unsupported 6-cation-layer (001) slab cleaved from ferroelectric o-ZrO₂ (Pca21), polar axis [001], 1 × (O → NH) per side per 27 Å², surfaces named by the polarization before relaxation / PBEsol on r²SCAN+rVV10 geometries (remark: not checked against measurements; the film left that phase as it relaxed, and what it became depends on the search) / surface excess energy per unit area, averaged over the top and bottom surfaces and referenced to the crystal and free NH₃ and H₂O at 0 K: 2.031 J m-2 / E − E_ref (ref.: bulk monoclinic P21/c with isolated NH₃ and H₂O at 0 K): 616.3 meV per cation
the reaction Nb(CH3O)5* + H* → Nb(CH3O)4* + CH3OH* on Si-terminated NbSi2(10-12) / optB88-vdW//rev-vdW-DF2 (remark: the same calculation in rev-vdW-DF2 missed its lab check; the barrier may be far too high, as the path may not begin at the reactant's lowest pose) / ΔE‡ from the separately adsorbed reactants: 1.43 eV